Task: estimate the PBE result for ScBO3 [R-3c].
Answer: enthalpy of formation -2.17 eV atom⁻¹

Q: What does r2SCAN give for AcGdO3 [Pnma]?
A: The enthalpy of formation is -3.65 eV atom⁻¹.